Compound	Space group	Case	Functional	Result	observed
ScNi4As2	P42/mnm	-	phonons alone in r²SCAN, at 300 K	electron mean free path λ at room temperature (r2SCAN) 5.4 nm	-
Sr₄NiIn	P-1	-	r²SCAN	volume per atom 36 A^3/atom	-
NH₄In₄IBr₄	P-4	-	an optimally tuned hybrid (PBE-based)	optimally tuned short-range exact-exchange fraction 41.0 %; mean-square spread of the Wannier orbital chosen for optimal tuning 2.53 Å²	-
Li₂UP₂	P-3m1	-	r²SCAN+rVV10	volume per atom 19 A^3/atom	-
MgCdI4	P-3m1	-	r²SCAN+rVV10	bulk modulus B 18 GPa	-
TiAl3	I4/mmm	-	r²SCAN	bulk modulus B 116 GPa	TiAl3 (tI8, I4/mmm): bulk modulus = 105.6 GPa (polycrystal, average of single-crystal constants)
Nb4Mo2C5	C2/m	spin-orbit: if heavy	linear response in r²SCAN	electron-phonon mass enhancement parameter λ 0.90	-
TaWB2	Amm2	-	r²SCAN, with independent particles	extinction coefficient κ of the film at a wavelength of 193 nm 2.33; 193 nm refractive index (RI) of the film 2.20; layer thickness d (OD = 3, λ = 193 nm) 45 nm	-
half-Heusler VCoSn	F-43m	-	HSE06	computed E_gap 1.3 eV	-
PbBi₂S₄	R-3m	-	r²SCAN with the gap of HSE06, with independent particles	extinction coefficient κ of the film at a wavelength of 365 nm 3.05; 365 nm refractive index (RI) of the film 4.86	-
double perovskite Ba₂InTaO₆	-	-	r²SCAN	electronic dielectric permittivity ε_el (r2SCAN meta-GGA) 4.34	-
SrHgTi2O6	P42mc	-	r²SCANh, of the electrons alone, at long wavelengths	refr. index 2.403; birefringence 0.113	-
PbBiTe4	P-3m1	-	r²SCAN	E_form -0.2 eV per atom	-
Cu₄CdZnO₈	I-4m2	-	strained cells' stresses (r²SCAN)	longitudinal elastic constant supplied to AMSET 105 GPa	-
LaAgSe₂	P-42₁m	-	strained cells' levels (r²SCAN, without spin-orbit coupling)	valence-band deformation potential 1.8 eV	-
HfBiSb	P4/nmm	-	r²SCAN+rVV10	D_calc 11.29 g/cc; energy relative to the most stable decomposition products 144 meV atom⁻¹; crystal binding energy relative to isolated atoms 4.30 eV per atom; electronic density of states at the Fermi level N(E_F) 0.42 per eV per atom	-
ReB₃	P6₃/mmc	-	r²SCAN, with independent particles	extinction coefficient κ of the film at a wavelength of 193 nm 2.11; 193 nm refractive index (RI) of the film 2.37	-
Y3InC2	Cmcm	(010) surface	r²SCAN	work function Φ 4.0 eV	-
Tb₄YN₃	R-3m	-	r²SCAN	D_calc 8.11 g/cc; electronic density of states at the Fermi level N(E_F) 0.217 per eV per atom	-
Nb₂O₃F₃	R-3m	-	r²SCAN	volume per atom 16 A^3/atom	-
CoGeNb₂O₈	C2/m	-	r²SCAN+U	shear modulus G 97 GPa; Young modulus 250 GPa	-
LiErHg₂	Fm-3m	(1 1 0) surface plane	r²SCAN	surface energy γ 0.9 J m⁻²	-
Li₃Rh₂Ge	P-3m1	spin-orbit: if heavy	r²SCAN	300 K resistivity of 8-nm-wide square nanowires from r2SCAN, corrected for spin-orbit interaction where applicable 35.0 uOhm cm	-
LiVO3	P21/c	-	DD-r²SCANH	bandgap difference (lowest direct − fundamental, DD-r2SCANH) 0.01 eV	-